Within EAM (force field), tetragonal Fe-Pt-Pd compound Fe2PtPd (P4/mmm, no. 123) (remark: without LO-TO splitting) is found to have a highest optical phonon frequency at Γ of 240 cm⁻¹. Within r2SCAN+D3(BJ), SnGeBi4Te8 (Cm) is found to have a volume of 33.5 Å3/atom. The (11-20) surface of trigonal MoCrC (molybdenum chromium carbide) (P3m1, no. 156) (7.3 Å film) was studied in DFT-PBEsol, where its mean density of states in a window of roughly ±0.2 eV centred on EF equals 0.930 states/eV per atom. The (11-20) surface of rhombohedral SrLa2P (strontium lanthanum phosphide) (R3m, no. 160) (4.1 Å film) was studied in r2SCAN+rVV10+SOC, where its electron work function equals 2.48 eV. The (100) surface of GaBiO4 (Cmmm) (9.9 Å film) was studied in DFT-HSE06, where its conduction band minimum below the vacuum level equals 7.55 eV. Within DFT-HSE06, the (001) surface of Ca2RuSi2 (C2/m) (8.8 Å film) (remark: doubtful: it includes the strain energy of another functional's geometry) is found to have a surface energy per unit area of 0.98 J m⁻². Within DFT-r2SCAN, a substitutional N impurity at the O site (site 6 of 8) in monoclinic Hf2WTiO8 (hafnium tungsten titanium oxide) (Pm, no. 6) (1 in 16) (remark: doubtful) is found to have a substitution energy E_sub of 2.53 eV. Within PBEsol+DMFT, a substitutional Zn impurity at the Ni site in C15 Ni2Sc (25% Zn) is found to have a largest paramagnetic-state d-shell local moment at long times of 0.035 μB and a max. instantaneous d moment of 1.001 μB. Within DFT-r2SCAN, a substitutional Ta impurity in α-iron (12.5% Ta) is found to have a mean density of states in a window of roughly ±0.4 eV centred on EF of 0.560 states/eV per atom, a spin polarization P close to the Fermi level of -28.08 %, a net spin magnetisation per cell of 14.97 μB and a largest single-site spin moment (m_max) of 2.675 μB. Within r2SCAN+SOC, the (110) surface of tetragonal Ba-La compound BaLa3 (P4/mmm, no. 123) (5.2 Å film) is found to have an electron work function of 2.44 eV. Experimentally, undoped MoO3 (Pnma) has an optical gap of 3.1 eV (commercial sample, approximate, optical absorption edge). A substitutional Fe impurity at the Mo site in molybdenum trioxide-II (1 in 8) was studied in HISS, where its calculated max. energy gap near EF equals 3.167 eV, its calculated E_LUMO − E_HOMO equals 3.167 eV, its net spin magnetisation per cell equals 4 μB and its largest single-site spin moment (m_max) equals 4.106 μB. Within TASK, tetragonal Ta-W-Mn compound Ta2WMn (P4/mmm, no. 123) is found to have a mean density of states in a window of roughly ±0.2 eV centred on EF of 0.502 states/eV per atom and a ⟨vF⟩ of 5.551 10⁵ m/s.